Q: What does r2SCAN give for a (0001) slab of VSi2 (~8 Å thick, outermost V replaced by Ta) (remark: doubtful)?
A: The work function is 3.8 eV.

Q: What does PBE give for a (11-20)-oriented surface of rhombohedral In2GaAl2P5 in R3m (8.0 Å thick layer)?
A: The surface energy is 0.7 J/m².

Q: What does r2SCAN give for lead incorporated on the gallium sublattice (Pb_Ga) (next to 2 P and 2 Sb) in orthorhombic Ga2AlP2Sb in Imm2 (in-plane biaxial strain of -2.25%, (001)-oriented ({001} in the tetragonal setting), 1 of 10 sites doped) (remark: doubtful)?
A: The net spin moment of the cell is 0.907 μB.

Q: What does r2SCAN give for a neutral vacant lithium site (Va_Li) in tetragonal LiCoAs in P4/nmm (24-atom cell, μ_i = μ_i(pure element))?
A: The defect formation energy is 1.3 eV.

Task: estimate the LDA result for a nanosheet of trigonal HfPt3Se4Te4 in P3m1 (2 monolayers) (remark: doubtful).
Answer: ionization potential 5.6 eV

Q: What does PBE give for bismuth incorporated on the selenium sublattice (Bi_Se) in monoclinic Cd3S2Se in C2 (on 1 of 4 sublattice sites)?
A: The lattice constant a is 7.353 Å, the lattice constant b is 4.065 Å, the lattice constant c is 9.956 Å, the mean distance from the doped site to its 6 nearest neighbours is 3.228 Å and the change in volume per atom is 2.872 %.

Q: What does PET-OMat-S (machine-learned potential) give for hafnium incorporated on the tantalum sublattice (Hf_Ta) in hexagonal TaP in P-6m2 (-1.2% biaxial strain in the (0001) plane, 1/18 doping)?
A: The substitution energy is -0.4 eV.

Q: What does PBEsol give for tetragonal AuTlSe2 in I-4m2?
A: The volume is 24 Å³ per atom.

Q: What does AM05 give for the (110) surface of Nb in Im-3m (11.7 Å film)?
A: The density of states within about 0.2 eV of the Fermi level is 1.428 states/eV per atom.

Task: estimate the PBEsol result for trigonal Na2AgCu3Cl6 in P31m.
Answer: volume 22 Å³ per atom

Task: estimate the RPBE result for a (11-20) slab of PtCu (thickness ≈ 10 Å, indexed as {110} in the underlying cubic cell, Co substituted for the outermost Cu).
Answer: net moment 0.4 μB per atom

Q: What does vdW-DF-cx give for orthorhombic FeCo2 in Cmcm?
A: The density of states within about 0.2 eV of the Fermi level is 1.296 states/eV per atom, the spin polarisation near the Fermi level is -15.40 % and the largest spin moment on one atom is 2.212 μB.

Task: estimate the r2SCAN result for orthorhombic W3Mo2 in Fmmm.
Answer: lattice constant a 3.160 Å, lattice constant b 4.485 Å, lattice constant c 22.31 Å, density 15.62 g/cm³, mean distance to the nearest neighbour 2.731 Å and shortest distance between two atoms 2.727 Å

Task: estimate the PBEsol result for a (010)-oriented surface of monoclinic ScVB2 in P21/m (6.1 Å thick layer).
Answer: density of states within about 0.2 eV of the Fermi level 0.719 states/eV per atom

Q: What does PET-OMAD-S (machine-learned potential) give for trigonal InGa4AlN6 in P3?
A: The shear modulus (Hill average) is 91.34 GPa, the Young's modulus (Hill average) is 232.9 GPa, the highest zone-centre vibration of the computed cell is 708.4 cm⁻¹, the energy of mixing from Ga5AlN6 and In5AlN6 in the P31m structure is 7.055 meV/atom, the Poisson's ratio (Hill average) is 0.275 and the Vickers hardness (empirical estimate) is 13.79 GPa.

Q: What does PET-OMAD-S (machine-learned potential) give for the (100) surface of SrHBr in P4/nmm (12.5 Å film)?
A: The surface energy is 0.5 J/m².

Q: What does GW (G₀W₀@PBE) give for cubic Na5Li3O4 in P-43m?
A: The calculated band gap is 4.5 eV.

Q: What does PBEsol give for a neutral tellurium-on-selenium antisite defect (Te_Se) (site 2 of 2) in monoclinic CsRbTeSe4 in Cm (28-atom cell, μ_i = μ_i(pure element))?
A: The defect formation energy is 0.2 eV.

Task: estimate the vdW-DF-cx result for a (001)-oriented surface of tetragonal rutile SnO2 (9.6 Å thick layer).
Answer: electron affinity 6.0 eV
Measurements on SnO2 (P42/mnm) find an electron affinity of 5 eV.

Task: estimate the PBE result for hexagonal InGa2N3 in P63mc.
Answer: lattice constant a 3.336 Å and lattice constant c 16.41 Å

Q: What does PBEsol give for TaMo in Pm-3m?
A: The lattice constant a is 3.197 Å, the density is 14.07 g/cm³, the mean distance to the nearest neighbour is 2.769 Å and the shortest distance between two atoms is 2.769 Å.

Q: What does HSE06 give for CuAu-ordered Ga2AsP in P-4m2 (remark: doubtful: it includes the strain energy of another functional's geometry)?
A: The energy of mixing from GaAs and GaP in the F-43m structure is 8.463 meV/atom.

Task: estimate the PBEsol result for the neutral hydrogen interstitial (H_i) in layered perovskite K2MnF4 (28-atom supercell).
Answer: net spin moment of the cell 1 μB and largest spin moment on one atom 4.053 μB

Task: estimate the LDA result for a (110)-oriented surface of cubic MnS in Fm-3m (5.1 Å thick layer).
Answer: density of states within about 0.2 eV of the Fermi level 0.917 states/eV per atom, spin polarisation near the Fermi level -50.43 % and largest spin moment on one atom 2.807 μB